Simulation summary

| Formula | System | Method | Remark | Reaction energy relative to the bare film per O replaced by NH, with NH$_3$ consumed and H$_2$O released (negative if favorable) [eV] |
|---|---|---|---|---|
| a free-standing (112) film of 8 cation layers cut from tetragonal (P42/nmc) ZrO2 | indexed on a 3.6 × 3.6 × 5.2 Å cell, with 3 × (O replaced by NH) on each face per 37 Å² cell | HSE06 on r2SCAN+rVV10 geometries | not checked against measurements; the bare film is only metastable | 0.857 |